Computed values

CaAgP (P6$_3$/mmc)
functional: evGW@r2SCAN
calculated minimum direct band gap: 0.893 eV

ordered Mg$_{0.75}$Zn$_{0.25}$O (Cmmm), under biaxial strain of +3.6% in the (001) plane, other dimensions fixed
functional: SCAN0
calculated minimum direct band gap: 5.916 eV

InGaSe$_2$I$_2$ (Cm), +0.75% biaxial strain parallel to (010)
functional: HSE06+D3(BJ)
calculated minimum direct band gap: 2.016 eV
strain energy: 0.429 meV atom⁻¹
avg. in-plane stress (+ = tension): 0.280 GPa

Sr$_3$Ga$_3$Ge$_2$SbO$_{14}$ (P321), -1.5% biaxial strain parallel to (0001)
functional: hybrid DFT (HSE06)
calculated minimum direct band gap: 5.221 eV

PbCdBr$_2$I$_2$ (C2/m), applied [010]–[001] shear of +1.12%
functional: HSE06+D3
calculated minimum direct band gap: 3.742 eV
strain energy: 0.165 meV atom⁻¹
τ: 0.122 GPa

Ag$_2$Al$_2$Se$_3$Te (C2)
functional: AK13
calculated minimum direct band gap: 2.553 eV

RbB$_2$NbO$_6$ (R-3), lattice parameters set to KB$_2$NbO$_6$ values
functional: hybrid DFT (HSE06)
calculated minimum direct band gap: 4.136 eV

Cs$_2$MgC$_2$O$_6$ (R-3m)
functional: evGW0@PBEsol
calculated minimum direct band gap: 5.689 eV

Sb$_2$Se$_2$Te (R3m), +1.2% [1-100] uniaxial strain
functional: HSE06+D3(BJ)
calculated minimum direct band gap: 0.425 eV
strain energy: 0.698 meV atom⁻¹
uniaxial stress σ (positive in tension): 0.874 GPa

ScAlN2 (I41/amd), at 4 GPa
functional: DFT-PBEsol
calculated minimum direct band gap: 0.911 eV

MgGa$_2$Se$_2$Te$_2$ (C2), +1% biaxial strain parallel to (100)
functional: DD-RSH-CAM
calculated minimum direct band gap: 2.575 eV

Ba$_4$BiAsO$_8$ (Cmmm), lattice parameters set to Ba$_4$BiSbO$_8$ values
functional: evGW0@PBEsol
calculated minimum direct band gap: 3.083 eV

Be$_3$MgSeTe$_3$ (R3m), ε = -2.4% along [0001], all other strain components zero
functional: hybrid DFT (HSE06)
calculated minimum direct band gap: 2.547 eV
strain energy: 5.595 meV atom⁻¹
uniaxial stress σ (positive in tension): -3.238 GPa

Hg3TeS2 (C2), on the lattice of Cd3TeS2
functional: rVV10+U
calculated minimum direct band gap: 0.753 eV

PbZn$_3$STe$_3$ (R3m)
functional: WC
remark: doubtful: the gap is so narrow that the bands may be crossed or inverted
calculated minimum direct band gap: 0.226 eV

Cs2Na2Mg4As3P (I4mm), at 8 GPa
functional: HSE12s
calculated minimum direct band gap: 1.716 eV